Calculations on SnSr2O4 [Cmce] with LDA+U yield an ε_s of 20.7. With GGA-PBEsol, we obtain for Zn2AlIn [P4/mmm] a frequency of the lowest Γ-point optical mode (negative values denote imaginary frequencies) of 23.59 1/cm. Calculations on Hf3Ba3Sb2P4 [P-1] with SevenNet-l3i5 (machine-learned potential) yield an average volume per atom of 27.2 Å3/atom. With GGA-PBEsol, we obtain for MoWHfTa [F-43m] an average volume per atom of 17.0 Å3/atom. With GGA-PBEsol, we obtain for Zn2MgK2Se4 [C2/m] an average ε_∞ of 5.427 and an isotropically averaged refractive index n(λ → ∞) of 2.329. With r2SCAN meta-GGA, we obtain for AlB [R-3m] (remark: without LO-TO splitting) a highest phonon wavenumber at q = 0 (without LO–TO splitting) of 1019 1/cm. Calculations on Cd4SSe2Te [C2/m] with r²SCAN+SOC (remark: doubtful: it includes the strain energy of another functional's geometry) yield a formation energy per atom of -0.59 eV per atom. With r²SCAN+D4, we obtain for CdI2-type SiS2 a ΔE relative to I-42d of 102.0 meV/atom. Calculations on PdNb2 [I4/mcm] (-2.4% biaxial strain parallel to (001), zero out-of-plane strain) with r2SCAN meta-GGA (remark: without LO-TO splitting) yield a highest phonon wavenumber at q = 0 (without LO–TO splitting) of 310 1/cm. Calculations on Ga4P2AsSb [P3m1] with HSE06 hybrid DFT yield a formation energy per atom of -0.36 eV per atom. With PBEsol+D3, we obtain for Al6PAs5 [P-4m2] a theoretical smallest direct gap of 1.311 eV. Calculations on CdAg2GeSe2Te2 [Fmm2] (fixed Ag2CdSiSe2Te2 cell) with HSE06 hybrid DFT yield a theoretical smallest direct gap of 0.494 eV. With DFT-LDA, we obtain for Ga3Pt3Zr2Hf [Amm2] (remark: doubtful: it includes the strain energy of another functional's geometry) a formation energy per atom of -0.99 eV per atom. With HSE06+D3(BJ), we obtain for MoTiSSe3 [P3m1] ((0001)-plane biaxial strain: -0.8%) a theoretical E_gap of 0.00 eV. Calculations on Li2RaGeSe4 [I-42m] (-0.8% biaxial strain in the (001) plane) with B3PW91 yield a theoretical E_gap of 2.84 eV. With HLE16, we obtain for KSrHgBi [F-43m] a theoretical smallest direct gap of 1.301 eV.